Calculated properties

[r²SCAN on r²SCAN+rVV10 geometries] free-standing (001) slab of polar orthorhombic (Pca21) ZrO₂ with 6 cation layers, polarization along c, 1×2 surface cell, positive and negative polar surfaces bearing 2 OH⁻ and 2 H⁺ respectively, Nd-doped (2 on Zr sites, with 1 O vacancy, per 53 Å² cell), dopants in the surface cation layer on the positive side (remark: the same calculation in r2SCAN+rVV10 missed its lab check; includes a lasting rearrangement of the host; includes a rearrangement of a face with the dopants in the middle): E_seg relative to the middle of the film (negative means favorable) = -0.552 eV per Nd